Calculated properties

When monoclinic Pb2TeO5 (#15) is calculated with HSE, the computed E_g (direct) is 3.65 eV.

We ran r²SCAN on rhombohedral tantalum dihydride (TaH2) (#160) and found that its maximum phonon frequency ω_max at the Gamma point (no NAC) is 1568 cm-1, its minimum optical vibrational frequency is 99 cm-1 and its frequency of H vibrating in phase with its periodic images is 1252 cm-1.

When trigonal GeBrCl4 (#147) (gap: HSE06, wavelength: 589, thickness: 500) is calculated with an independent-particle absorption spectrum (r2SCAN, shifted to HSE06's gap), the computed energy of the absorption threshold above the fundamental gap is 2.17 eV, the optical absorption coefficient α at 589 nm is 0.00 per μm, the theoretical maximum solar cell efficiency for a film 500 nm thick is 0.1 %, the real part of the complex refractive index at 589 nm is 1.65 and the Δn(589 nm) is 0.107.

When BaScO2(OH) (Pm) is calculated with r²SCAN, the mass density is 5.07 g/cm^3, the energy above the convex hull of competing phases is 86 meV/atom and the E_coh per atom is 5.64 eV per atom.

We ran r²SCAN on OsIr3Al4 (Im-3m) and found that its κ_el(300 K) is 401 W/mK.

When orthorhombic Rb2P3 (#70) is calculated with HSE, the computed electronic band gap is 1.73 eV.

We ran HSE on zircon-type cerium(IV) silicate and found that its computed E_g (direct) is 3.29 eV.

When SiP (Fm-3m) is calculated with r²SCAN, the mass density is 3.22 g/cm^3, the E_coh per atom is 3.93 eV per atom and the total density of states (TDOS) at E_F is 0.274 per eV per atom. As measured, SiP (Cmc21) has a density of 2.4 g/cm³ (powder).